{"compound": "gas-phase dissociative ionization e⁻ + PdCpF → PdF + Cp⁺ + 2 e⁻", "method": "B2GP-PLYP-D3(BJ)//ωB97X-D3(BJ)", "remark": "not checked against measurements; a ground state's spin is unsure", "thermochemical threshold energy at 0 K [eV]": 10.58}
{"compound": "gas-phase reaction e + SeOBr2 → SeOBr + Br⁺ + 2e", "method": "B2GP-PLYP-D3(BJ)//ωB97X-D3(BJ)", "remark": "not checked against measurements", "thermochemical threshold energy at 0 K [eV]": 13.37}
{"compound": "gas-phase electron-impact dissociative ionization GeCl(OH) + e⁻ → OH⁺ + GeCl + 2e⁻", "method": "ωB97M-V//ωB97X-D3(BJ)", "remark": "not checked against measurements", "thermochemical threshold energy at 0 K [eV]": 17.41}
{"compound": "loss of neutral C2H4 on electron ionization of gas-phase Cu(C2H4) to leave Cu⁺ and 2 free electrons", "method": "CCSD(T)//ωB97X-D3(BJ)", "remark": "not checked against measurements", "thermochemical threshold energy at 0 K [eV]": 8.01}
{"compound": "the gas-phase dissociative ionization e⁻ + GeMe3(tBu) → GeMe3 + tBu⁺ + 2 e⁻", "method": "ωB97M-V//ωB97X-D3(BJ)", "remark": "not checked against measurements", "thermochemical threshold energy at 0 K [eV]": 9.70}
{"compound": "the gas-phase dissociative electron attachment e⁻ + Al(acac) → Al + acac⁻", "system": "acac: acetylacetonato", "method": "CCSD(T)//ωB97X-D3(BJ)", "remark": "not checked against measurements", "thermochemical threshold energy at 0 K [eV]": 2.41}
{"compound": "reaction RuHF3(g) + e⁻ → RuHF2⁻(g) + F(g)", "method": "CCSD(T)//ωB97X-D3(BJ)", "remark": "not checked against measurements; a ground state's spin is unsure", "thermochemical threshold energy at 0 K [eV]": 1.12}
{"compound": "gas-phase dissociative electron attachment e⁻ + C6H5Br → C6H4Br⁻ (SMILES Brc1[c]cccc1) + H", "system": "parent molecule: bromobenzene", "method": "PBE0-D3(BJ)//ωB97X-D3(BJ)", "remark": "not checked against measurements", "thermochemical threshold energy at 0 K [eV]": 3.06}
{"compound": "gas-phase reaction e + CCl3O → COCl2 + Cl⁺ + 2e", "system": "parent molecule: trichloromethoxy radical", "method": "CCSD(T)//ωB97X-D3(BJ)", "remark": "not checked against measurements", "thermochemical threshold energy at 0 K [eV]": 12.15}
{"compound": "gas-phase electron-impact dissociative ionization C2F5CN + e⁻ → CN⁺ + C2F5 + 2e⁻", "system": "parent molecule: pentafluoropropionitrile", "method": "CCSD(T)//ωB97X-D3(BJ)", "thermochemical threshold energy at 0 K [eV]": 18.72}
{"compound": "gas-phase reaction e + TeHI → TeH + I⁺ + 2e", "method": "r²SCAN-D4//ωB97X-D3(BJ)", "remark": "not checked against measurements", "thermochemical threshold energy at 0 K [eV]": 11.96}
{"compound": "electron-impact fragmentation of Mo(C6H6)(CO)3 gas into the anion Mo(CO)3⁻ and the cation C6H6⁺", "method": "r²SCAN-D4//ωB97X-D3(BJ)", "remark": "not checked against measurements", "thermochemical threshold energy at 0 K [eV]": 10.16}
{"compound": "gas-phase dissociative attachment (e + TaCl4(NH2) → NH2⁻ + TaCl4)", "method": "ωB97M-V//ωB97X-D3(BJ)", "remark": "not checked against measurements", "thermochemical threshold energy at 0 K [eV]": 2.91}
{"compound": "the gas-phase dissociative electron attachment e⁻ + GaH3(NCMe) → GaH2(NCMe)⁻ (as loosely held pieces) + H", "system": "NCMe: acetonitrile", "method": "PBE0-D3(BJ)//ωB97X-D3(BJ)", "remark": "not checked against measurements", "thermochemical threshold energy at 0 K [eV]": 2.23}
{"compound": "the gas-phase dissociative ionization e⁻ + CuF(OH) → CuF + OH⁺ + 2 e⁻", "method": "CCSD(T)//ωB97X-D3(BJ)", "remark": "not checked against measurements", "thermochemical threshold energy at 0 K [eV]": 15.72}
{"compound": "electron-impact fragmentation of TiCl3(NH3) gas into the anion TiCl3⁻ and the cation NH3⁺", "method": "PBE0-D3(BJ)//ωB97X-D3(BJ)", "remark": "not checked against measurements", "thermochemical threshold energy at 0 K [eV]": 9.25}
{"compound": "the gas-phase dissociative ionization e⁻ + SiF2(NCO) → SiF2⁺ + NCO + 2 e⁻", "method": "PBE0-D3(BJ)//ωB97X-D3(BJ)", "remark": "not checked against measurements", "thermochemical threshold energy at 0 K [eV]": 13.75}
{"compound": "reaction HCOCl(g) + e⁻ → ClCO⁺(g) + H⁻(g) + e⁻", "method": "CCSD(T)//ωB97X-D3(BJ)", "remark": "not checked against measurements", "thermochemical threshold energy at 0 K [eV]": 11.46}
{"compound": "gas-phase ion-pair formation e⁻ + GeH2Et → GeH2⁻ + C2H5⁺ + e⁻", "method": "r²SCAN-D4//ωB97X-D3(BJ)", "remark": "not checked against measurements", "thermochemical threshold energy at 0 K [eV]": 9.00}
{"compound": "the gas-phase dissociative ionization e⁻ + CoCl2(NHMe2) → CoCl(NHMe2)⁺ + Cl + 2 e⁻", "method": "ωB97M-V//ωB97X-D3(BJ)", "remark": "not checked against measurements", "thermochemical threshold energy at 0 K [eV]": 10.87}
{"compound": "the gas-phase dissociative ionization e⁻ + Mo(O)MeCl → MoOCl + CH3⁺ + 2 e⁻", "method": "r²SCAN-D4//ωB97X-D3(BJ)", "remark": "not checked against measurements", "thermochemical threshold energy at 0 K [eV]": 12.82}
{"compound": "gas-phase dissociative electron attachment e⁻ + SiHEt2 → SiEt2⁻ + H", "method": "CCSD(T)//ωB97X-D3(BJ)", "remark": "not checked against measurements", "thermochemical threshold energy at 0 K [eV]": 2.22}
{"compound": "the gas-phase dissociative ionization e⁻ + ReO3(NH2) → ReO2(NH2) + O⁺ + 2 e⁻", "method": "PBE0-D3(BJ)//ωB97X-D3(BJ)", "remark": "not checked against measurements", "thermochemical threshold energy at 0 K [eV]": 19.67}
{"compound": "gas-phase dissociative ionization e⁻ + MoO2Me → Mo(O)Me + O⁺ + 2 e⁻", "method": "ωB97M-V//ωB97X-D3(BJ)", "remark": "not checked against measurements", "thermochemical threshold energy at 0 K [eV]": 20.15}
{"compound": "electron-impact dissociative attachment of GaBr3 gas forming GaBr2 and Br⁻", "method": "r²SCAN-D4//ωB97X-D3(BJ)", "remark": "not checked against measurements", "thermochemical threshold energy at 0 K [eV]": 0.14}
{"compound": "gas-phase electron-impact dissociative ionization BH3(NH3) + e⁻ → NH3⁺ + BH3 + 2e⁻", "method": "ωB97M-V//ωB97X-D3(BJ)", "remark": "not checked against measurements", "thermochemical threshold energy at 0 K [eV]": 11.26}
{"compound": "the gas-phase ion-pair formation e⁻ + WOCl4 → WOCl3⁺ + Cl⁻ + e⁻", "method": "CCSD(T)//ωB97X-D3(BJ)", "remark": "not checked against measurements; some of this molecule's thresholds have a large triples correction", "thermochemical threshold energy at 0 K [eV]": 7.35}
{"compound": "gas-phase dissociative ionization e⁻ + n-C3F7 → CF3CF2CF + F⁺ + 2 e⁻", "system": "parent molecule: heptafluoropropyl radical", "method": "PBE0-D3(BJ)//ωB97X-D3(BJ)", "remark": "not checked against measurements", "thermochemical threshold energy at 0 K [eV]": 22.45}
{"compound": "dissociative electron ionisation of an isolated AlHFCl molecule into AlHF⁺, atomic chlorine and 2 outgoing electrons", "method": "CCSD(T)//ωB97X-D3(BJ)", "remark": "not checked against measurements", "thermochemical threshold energy at 0 K [eV]": 12.81}
{"compound": "gas-phase dissociative electron attachment e⁻ + ZrCl3(NEt2) → ZrCl3 + NEt2⁻", "method": "ωB97M-V//ωB97X-D3(BJ)", "remark": "not checked against measurements", "thermochemical threshold energy at 0 K [eV]": 3.18}
{"compound": "gas-phase dissociative electron attachment e⁻ + SiH2(OMe2) → SiH2⁻ + Me2O", "method": "PBE0-D3(BJ)//ωB97X-D3(BJ)", "remark": "not checked against measurements", "thermochemical threshold energy at 0 K [eV]": -0.37}
{"compound": "gas-phase dissociative ionization e⁻ + 1-C4H8 → C2H5 + C2H3⁺ + 2 e⁻", "system": "parent molecule: 1-butene", "method": "B2GP-PLYP-D3(BJ)//ωB97X-D3(BJ)", "remark": "this method's mean absolute error is over its lab check's limit", "thermochemical threshold energy at 0 K [eV]": 12.74}